{"compound": "CoGe", "space_group": "Pnma", "system": "(100) surface, 5.4 Å film", "method": "PBEsol+DMFT", "largest long-lived d-shell local moment in the paramagnetic state [μB]": 0.887, "maximum instantaneous local moment of a d shell [μB]": 1.578, "quasiparticle mass enhancement": 2.945}
{"compound": "LaSc2NO2", "space_group": "P-3m1", "method": "r2SCAN", "enthalpy of formation [eV/atom]": -2.86}
{"compound": "VSb2Se4", "space_group": "P-1", "system": "Ti substituting for V (site 1 of 2), 1 in 4", "method": "HSE06", "N(E) within ~0.4 eV of E_F [states/eV per atom]": 0.033, "spin polarization near the Fermi level [%]": 67.88, "net spin magnetization integrated over the cell [μB]": 11, "maximum atom-resolved spin moment [μB]": 2.695}
{"compound": "tetragonal barium molybdate", "system": "(001)-oriented surface, 6.3-Å-thick slab", "method": "HSE06", "calculated minimum direct band gap [eV]": 5.663, "observed": "bulk BaMoO4 (scheelite, I41/a): optical gap 4.47 eV (powder, ball-milled 30 min at 850 rpm, crystallite size 27 nm, UV-Vis absorption)"}